DFT results

With r2SCAN, we obtain for SrZn$_{12}$ (110) in I4/mmm a surface formation energy of 0.91 J m⁻². Calculations on Sc$_{13}$Ru$_7$IrPt$_6$Si (001) in P1 with r2SCAN yield a surface formation energy of 1.96 J m⁻². Calculations on the (110) surface of NbGa2Al in I4/mmm with r2SCAN yield a surface formation energy of 1.60 J m⁻². Calculations on RbIrGa$_4$Ge$_2$ (100) in P4/mmm with r2SCAN yield a surface formation energy of 0.60 J m⁻². With r2SCAN+rVV10, we obtain for SiC$_2$H$_3$F$_3$ (012) in Pma2 a surface formation energy of 0.10 J m⁻². With r2SCAN, we obtain for the (110) surface of K2DyReO6 in Fm-3m a surface formation energy of 1.09 J m⁻². With PBEsol, we obtain for Hf$_2$ReZn (311) in Fm-3m a surface formation energy of 2.36 J m⁻². Calculations on Ni$_3$PtN (100) in Pm-3m (without spin polarization) with PBEsol yield a surface formation energy of 1.85 J m⁻². With r2SCAN, we obtain for Pt$_3$Au (0001) in P-3m1 a surface formation energy of 0.82 J m⁻². Calculations on K$_7$Zn$_4$InSe$_8$ (10-1) in Pm with r2SCAN yield a surface formation energy of 0.24 J m⁻². Calculations on lanthanum dibromide (10-13) in P-3m1 with r2SCAN+D4 (remark: perhaps lowered by a distortion) yield a surface formation energy of 0.22 J m⁻². With r2SCAN, we obtain for HfNTe (101) in P4/nmm (remark: perhaps lowered by a distortion) a surface formation energy of 0.24 J m⁻².